trigonal Cu2OsHf3 (11-20) (P-3m1) by r²SCAN -> surface energy γ 1.99 J/m²
monoclinic SnCdCu2TeSe3 (Cm) by r²SCAN -> cell volume per atom 25.9 Å³ per atom